Task: estimate the r2SCAN+rVV10 result for a 6-atom Ru cluster on β-Si3N4(10-10) with 4.5 NH2 and 4.5 NH per nm² (lowest form found, unreacted with the surface) (remark: this method missed its lab check; may include a change of the surface itself; an atom lies within the surface; rests on an intact structure that is metastable against reacting with the surface).
Answer: energy cost of splitting off one atom as an isolated adatom 3.52 eV